When AcAsSe in Pnma, #62 is calculated with r2SCAN, the E_f is -1.8 eV/atom.
Experiment gives Mg2SiO4 (Imma) a shear modulus of 114 GPa (β-phase, 298 K, Voigt-Reuss-Hill average). Experiment gives Mg2SiO4 (orthorhombic, Pnma) a Young's modulus of 201 GPa (polycrystal, 293 K). When wadsleyite (Mg2SiO4) in Imma, #74 is calculated with r2SCAN, the shear modulus G is 115 GPa and the Young's modulus E is 283 GPa.
When BaPb2TeSe2 in P-3m1 is calculated with DD-r2SCANH with spin-orbit coupling, the computed band-gap energy is 1.2 eV.
We ran r2SCAN+rVV10 on HfPo2 in P-3m1, #164 and found that its compression modulus is 27 GPa.
We ran r2SCAN+rVV10 on CaZrSb in P4/nmm, #129 and found that its shear modulus G is 39 GPa and its Young's modulus E is 98 GPa.
When Ni11B8 in Pbam, #55 is calculated with r2SCAN, the E_f is -0.2 eV/atom.
When La2Lu3YMoSb2 in P-6m2, #187 is calculated with r2SCAN, the density is 7.93 g/cc, the energy relative to competing phases is 24 meV per atom, the E_coh is 4.63 eV/atom and the electronic DOS g(E_F) is 0.50 per eV per atom.
We ran r2SCANh on PbCu16In8B7HSe31 in P1, #1 and found that its computed band-gap energy is 1.0 eV.
When K2Si7As6 in C2/m is calculated with r2SCAN+rVV10, the compression modulus is 33 GPa.
We ran r2SCAN+rVV10 on Sr2PtO3(1 0 1) surface in Ama2, #40 (remark: may be polar) and found that its specific surface energy is 1.0 J/m^2.
We ran HSE06 on Ca2AgAsSe in P6_3/mmc, #194 and found that its E_f is -1.4 eV/atom.
We ran r2SCAN on Mn4FeGe3(11-22) surface in P-31m, #162 and found that its specific surface energy is 1.3 J/m^2.